DFT results

CrP5O15 (P21/m) / r²SCAN+U+rVV10 / in-plane hole effective mass 13 m_e / m*_DOS,h 12 m_e / N_V (300 K) 1.1e+21 cm^-3 / splitting between the top valence band and the next same-spin band 0.04 eV / absolute energy difference between the majority- and minority-spin VBMs 0.00 eV
silver(II) nitrate (Ag(NO3)2) (P21/c) / r²SCAN+rVV10 / in-plane hole effective mass 2.4 m_e / m*_DOS,h 2.4 m_e / N_V (300 K) 9.1e+19 cm^-3 / splitting between the top valence band and the next same-spin band 0.39 eV / absolute energy difference between the majority- and minority-spin VBMs 0.52 eV